Q: What does r2SCAN+U give for Ti2VO6 (space group P42/mnm)?
A: The ideal shear strength of the (001) planes along a is 19.53 GPa and the shear strain at the peak stress is 25 %.